DFT results

HSE06 on r2SCAN geometries predicts that an O atom (bonded to 1 In and 3 Zn; 3.15 Å from the defect) at an O vacancy holding one H (charge +1; as H on metal; the missing O was bonded to 4 Zn; nearest metals Zn at 1.9 Å, Zn at 2.0 Å, Zn at 2.0 Å, Zn at 3.0 Å and Zn at 3.5 Å) in non-crystalline In-Zn oxide of metal composition In:Zn = 1:3 (remark: such values missed their lab check; a learned potential made the glass) has a quadrupole coupling C_Q of ¹⁷O of 2.18 MHz.